HSE06 run on MgSe2O5(0 1 0) slab [Pbcn, no. 60], terminated by 2 O, with 2 Se and MgO3 beneath, from the bulk band edges finished: ionisation energy = 7.1 eV
HSE06 run on pyrochlore Lu2Sn2O7, Cl_O, Wyck. 8a, frac. coords. 0.12 0.12 0.12 finished: (+/-) charge transition level above the VBM = 4.25 eV, (+/-) charge transition level below the CBM = 0.17 eV
r2SCAN run on TaCrP(0 0 1) slab [Pnma, no. 62], Cr-terminated, with P beneath finished: out-of-plane displacement of outer chromium atoms (positive away from the slab centre) = 0.11 Å
r2SCAN run on SrTiO3 [I4/mcm, no. 140], indium diffusing interstitially, tetragonal, charge state +3 finished: migration barrier for 3D percolation = 0.70 eV
r2SCAN run on La6Sn2Si [Amm2], (010) surface, ending in La over Sn finished: surface energy per unit area = 0.7 J/m²
HSE06 run on Mg3WO6 [R-3], (21-34) surface, ending in MgO over MgO2 and MgW2O5, from the bulk band edges finished: ionisation energy = 7.8 eV
HSE06 run on monoclinic HfO2 [P21/c], N on O's site next to interstitial Li (remark: some electrons of N_O–Li_i(-2) may be the host's own; some electrons of Li_i(-1) may be the host's own) finished: binding energy Eb (energy cost of separating the pair) for n-type limit, EF = Ec = -0.04 eV
r2SCAN run on Ba2IrO4 [I4/mmm, no. 139], V_O^×, Wyckoff position 4c at (0, 0.5, 0), O-rich limit finished: formation energy before relaxation = 3.67 eV, variation of the total magnetic moment = 2.2 μ_B